Simulation summary

Task: estimate the DFT (PBEsol) result for the (11-20) surface of HfZr3Sb2P2 (space group P3m1) (7.6 Å film).
Answer: density of states within about 0.2 eV of the Fermi energy 0.571 states/eV per atom

Task: estimate the HSE06 hybrid DFT result for VPt4Pd2(110) surface (space group C2/m, monoclinic) (3.5 Å thick film).
Answer: density of states within about 0.2 eV of the Fermi energy 0.375 states/eV per atom